Computed values

Crystal, Symmetry, Case, Functional, Remark, E_form [eV]
BiCu₂AgF₈, I4̄, "neutral Cu monovacancy (site 1 of 2), 24-atom cell, from the pure elements", PBEsol, doubtful: the cell isn't fully relaxed, 2.16
SnCoMnTi, F4̄3m, "neutral Mn on the Co site, 32-atom cell, from the pure elements", SevenNet-0 (machine-learned potential), -, -0.05
InCuS₂, R3m, "neutral Cu on the In site, 28-atom cell, from the pure elements", SevenNet-0 (machine-learned potential), -, 0.48
PtSnS₄, P3m1, "neutral S on the Pt site, 24-atom cell, from the pure elements", MACE-MPA-0+D3(BJ) (machine-learned potential), -, 2.12
Ga₄Se₃S, Pmn2₁, "neutral Se monovacancy (site 2 of 3), 32-atom cell, from the pure elements", HSE06+D3(BJ), doubtful: it includes the strain energy of another functional's geometry, 3.41
Al₂SSe₂, Imm2, "neutral S self-interstitial, 45-atom cell, from the pure elements", HSE06, -, 1.04
Sn₂CuPd₅, Pbam, "neutral interstitial N, 32-atom cell, from the pure elements", vdW-DF3-opt2, doubtful: it includes the strain energy of another functional's geometry, 2.98
Al₂Ga₅Sb₇, R3m, "neutral Ga on the Sb site (site 1 of 7), 42-atom cell, from the pure elements", r2SCAN, doubtful, 1.33
AuNb₂Ta₃, P4/mmm, "neutral Nb on the Au site, 24-atom cell, from the pure elements", vdW-DF-cx, doubtful: it includes the strain energy of another functional's geometry, -0.01
CoFe₆Ge, R3̄m, "neutral Co monovacancy, 32-atom cell, from the pure elements", PET-OMat-S (machine-learned potential), -, 2.20
MnRaTeO₆, P312, "neutral Ra self-interstitial, 27-atom cell, from the pure elements", PBEsol, -, -0.13
HgMgTe₂, P4̄m2, "neutral interstitial Li, 32-atom cell, from the pure elements", PBEsol, doubtful, -0.72
Al₄NPAs₂, Pmm2, "neutral Al self-interstitial, 32-atom cell, from the pure elements", vdW-DF3-opt2, doubtful: it includes the strain energy of another functional's geometry, 1.66
MgCaGe, P31m, "neutral Mg monovacancy, 27-atom cell, from the pure elements", PBEsol, -, 1.65
Rh₂LaP₂, P3₂21, "neutral La self-interstitial, 30-atom cell, from the pure elements", HSE06, doubtful: it includes the strain energy of another functional's geometry, 2.67
Ga₃In₅P₈, Cm, "neutral interstitial O, 32-atom cell, from the pure elements", HSE06, doubtful: it includes the strain energy of another functional's geometry, -1.53
Ga₂In₂SSe₃, P3m1, "neutral S self-interstitial, 48-atom cell, from the pure elements", HSE06+D3(BJ), doubtful: it includes the strain energy of another functional's geometry, 1.05
GaAl, R3̄m, "neutral interstitial H, under -1.5% of biaxial strain in the (0001) plane ({111} on the underlying cubic axes), 32-atom cell, Al-rich", r2SCAN, doubtful, 0.91
PdFe₁₅, Pm3̄m, "neutral Fe monovacancy (site 1 of 4), 32-atom cell, Fe-rich", r2SCAN+rVV10, -, 2.07
TiNiCu4Al2, Pmmm, "neutral Ni-on-Ti antisite, 32-atom cell, from the pure elements", r2SCAN, -, 0.19
SiSn, Pmm2, "neutral Si monovacancy (site 6 of 6), 24-atom cell, Si-rich", HSE06, doubtful: it includes the strain energy of another functional's geometry, 3.28
Hg₆CdMgSe₈, Amm2, "neutral Cd on the Hg site (site 3 of 3), 32-atom cell, from the pure elements", r2SCAN, -, -1.01
SnPbS₂, P1̄, "neutral Sn monovacancy, 32-atom cell, from the pure elements", vdW-DF2, doubtful: it includes the strain energy of another functional's geometry, 1.35
CdGeTeO6, P312, "neutral Te interstitial, 27-atom cell, from the pure elements", HSE06, -, 5.40
Zn₂NbTi₉, P4/mmm, "neutral Ti monovacancy (site 1 of 4), 24-atom cell, from the pure elements", PET-MAD-S 1.6 (machine-learned potential), -, 2.17
GaSc₃O₆, Cmc2₁, "neutral Ga monovacancy, 40-atom cell, from the pure elements", r2SCAN, -, 8.68
GaCr₂Se₄, Fd3̄m, "neutral interstitial Ar, 28-atom cell, from the pure elements", r2SCAN, -, 3.27
Zn₃CdO₄, P2₁, "neutral Cd self-interstitial, 32-atom cell, from the pure elements", r2SCAN+rVV10, -, 1.84
GaI₂, C2, "neutral I monovacancy (site 2 of 2), 48-atom cell, I-rich", r2SCAN, -, 2.11
PdAuBi6, R-3, "neutral Au vacancy, 32-atom cell, from the pure elements", r2SCAN, -, 0.75
Ru₂ZrBa₃O₉, P6₃/mmc, "neutral Ba monovacancy (site 1 of 2), 30-atom cell, from the pure elements", r2SCAN-L, -, 6.32
WAs2, C2/m, "neutral W-on-As antisite (8-fold site), 36-atom cell, As-rich", r2SCAN+rVV10, -, 2.67